Computed values

When tetragonal lanthanum indium oxide La₄In₂O (I4/mmm, no. 139) is calculated with r²SCAN, the D(E) averaged from about 0.4 eV below to about 0.4 eV above EF is 0.795 states/eV per atom.
We ran TM on orthorhombic copper indium chromium sulfide CuInCrS₄ (Imma, no. 74) and found that its D(E) averaged from about 0.4 eV below to about 0.4 eV above EF is 0.567 states/eV per atom, its spin polarization P close to the Fermi level is 44.06 % and its largest atomic spin magnetic moment is 2.773 μ_B.